First-principles data

Calculations on the neutral magnesium vacancy in Ni4MgLa (space group F-43m) (Mg-rich conditions) with r2SCAN meta-GGA yield a defect formation energy (no ionic relaxation) of 1.62 eV and a net magnetic moment change Δμ of 0.0 μB.
With r2SCAN meta-GGA, we obtain for the neutral germanium vacancy in GeSi7 (space group P-43m) (Ge-rich conditions) a defect formation energy (no ionic relaxation) of 4.15 eV and a net magnetic moment change Δμ of 0.0 μB.
With r2SCAN meta-GGA, we obtain for a neutral Li vacancy in Li7TaO6 (space group R3) (site 9b at 0.02 0.73 0.56, Li-rich) a defect formation energy (no ionic relaxation) of 4.87 eV and a net magnetic moment change Δμ of 1 μB.
With r2SCAN meta-GGA, we obtain for the neutral scandium vacancy in wolframite-type scandium niobate (space group P2/c) (Sc-rich conditions) a defect formation energy (no ionic relaxation) of 16.45 eV and a net magnetic moment change Δμ of 1 μB.
With r²SCAN+rVV10, we obtain for the neutral sulfur vacancy in patronite vanadium tetrasulfide (Wyckoff position 8f (0.22, 0.2, 0.74), in the S-rich limit) a defect formation energy (no ionic relaxation) of 1.24 eV and a net magnetic moment change Δμ of 0.0 μB.
With r2SCAN meta-GGA, we obtain for a neutral Ag vacancy in Ag6SiO4(SO4) (space group I41/amd) (site 8e at 0 0.25 0.11, Ag-rich) a defect formation energy (no ionic relaxation) of 0.73 eV.
With r2SCAN meta-GGA, we obtain for the neutral strontium vacancy in Sr2BN2Cl (space group Pnma) (Wyckoff 4c, x = 0.17, y = 0.25, z = 0.56, strontium-rich) a defect formation energy (no ionic relaxation) of 7.47 eV and a net magnetic moment change Δμ of 2 μB.
With r2SCAN meta-GGA, we obtain for the neutral carbon vacancy in Rh5Y8C12 (space group C2/m) (Wyckoff position 4i (0.17, 0, 0.35), C-rich limit) a defect formation energy (no ionic relaxation) of 2.37 eV and a net magnetic moment change Δμ of 0.0 μB.
With r²SCAN+rVV10, we obtain for a neutral In vacancy in In(TeO3)F (space group P21/c) (In-rich) a defect formation energy (no ionic relaxation) of 10.86 eV and a net magnetic moment change Δμ of 1 μB.
Calculations on the neutral oxygen vacancy in Ba2Si3O8 (dibarium trisilicate) (space group P21) (2a position, fractional coordinates 0.5, 0.36, 0.71, oxygen-rich environment) with r2SCAN meta-GGA yield a defect formation energy (no ionic relaxation) of 6.63 eV and a net magnetic moment change Δμ of 0.0 μB.
Calculations on a neutral Si vacancy in Sc2FeSi2 (space group C2/m) (site 4i at 0.36 0 0.43, Si-rich) with r2SCAN meta-GGA yield a defect formation energy (no ionic relaxation) of 3.46 eV and a net magnetic moment change Δμ of 0.5 μB.
With r2SCAN meta-GGA, we obtain for a neutral O vacancy in Bi2WO6 (space group Pca21) (site 4a at 0.24 0.5 0.78, O-rich) a defect formation energy (no ionic relaxation) of 4.18 eV and a net magnetic moment change Δμ of 0.0 μB.
With r2SCAN meta-GGA, we obtain for the neutral oxygen vacancy in thortveitite (scandium disilicate) (Wyckoff 2c, x = 0, y = 0, z = 0.5, oxygen-rich) a defect formation energy (no ionic relaxation) of 6.67 eV and a net magnetic moment change Δμ of 0.0 μB.
Calculations on the neutral sulfur vacancy in InCdAsS (space group R3m) (S-rich conditions) with r²SCAN+rVV10 yield a defect formation energy (no ionic relaxation) of 3.69 eV and a net magnetic moment change Δμ of 0.0 μB.
With r2SCAN meta-GGA, we obtain for the neutral indium vacancy in In2Ca4N (space group I41/amd) (In-rich conditions) a defect formation energy (no ionic relaxation) of 2.40 eV.
With r2SCAN meta-GGA, we obtain for a neutral N vacancy in Cr3AsN (space group I4/mcm) (N-rich) a defect formation energy (no ionic relaxation) of 2.93 eV and a net magnetic moment change Δμ of 1.8 μB.